DFT results

Crystal	System	Functional	Mean length of the bonds involved in the stretch [Å]
α-cristobalite SiO₂(101) with a single-silanol density of 4.9 nm⁻²	band of the C-H stretch of CH bonded to two C and Ru (5 modes per cell) at the reacting site before the step O-Ru(C5H5)(CO)2* + H2O → O-Ru(OH)(CO)2* + CpH (earlier: RuCpEt(CO)2 binds at O-H and loses Et as C2H6), supercell cross-section 1.6 nm²	GGA-PBEsol	1.091